Calculated properties

We ran DFT-r2SCAN on an In atom (bonded to 5 O; 3.83 Å from the defect) at an O vacancy (charge +2; the missing O was bonded to 4 In; nearest metals In at 2.1 Å, In at 2.4 Å, In at 2.6 Å, In at 3.1 Å and In at 3.1 Å) in amorphous In-Zn oxide (In:Zn = 5:1) (remark: such values missed their lab check, which had only other elements; a learned potential made the glass; the sign means little, as η is near 1) and found that its ¹¹⁵In NMR quadrupolar coupling parameter C_Q is -203 MHz and its EFG tensor asymmetry is 0.93.
We ran r²SCAN-D4/SMD//B3LYP-D4 on the aqueous-phase reaction of HF₂⁻ with Si(SiH₃)(OH)₂-SiH₃ (Si cluster model) that breaks the Si-Si bond (explicit solvation by 2 further H2O, 1 mol dm⁻³ etchant, by an associative mechanism) (remark: this method missed its lab check; the change with temperature is unreliable) and found that its log10 of the per-bond transition state theory rate in s⁻¹ at 80 °C in 1 M etchant is 3.7.
When aqueous-phase B–O cleavage of the borosilicate glass model B(OH)F–OSi(OH)₃ by the HF/H₃O⁺ combination (reactants plus 3 explicit H2O, preformed etchant complex conc. 1 M, associative mechanism) is calculated with PBE0-D3(BJ)/SMD//B3LYP-D4 (remark: this method missed its lab check), the ΔG(separated reactants → reactant complex) at 25 °C is 17.1 kJ/mol.
We ran HSE06+D3(BJ) on an O dangling bond (backed by two Hf) with Cl in place of the O near the interface of amorphous HfO2 on monolayer MoS2 (a-HfO₂ side of interface 2, d = 1.4 Å) (remark: one site in one model; shallow levels aren't counted) and found that its most stable charge state from VBM to CBM of ML MoS₂ is 0.00 e.